diffusion of interstitial Al along the Σ3(112)[1-10] symmetric tilt grain boundary of RhAl with the CsCl structure
functional: GGA-PBEsol
remark: not checked against measurements; a path might leave an antisite behind
migration barrier in the easiest direction minus the bulk's, plus the segregation energy: -2.32 eV

diffusion of the Si vacancy along the coincidence interface of tetragonal MoSi2(110) with Ta-terminated WC-type TaN(0001), 4:9 coincidence cell, rotation angle 0.1°, TaN strained by 2.8% and 2.5%
functional: r²SCAN
remark: this method missed its lab check; an idealized interface
migration barrier in the easiest direction minus the bulk's, plus the segregation energy: -0.77 eV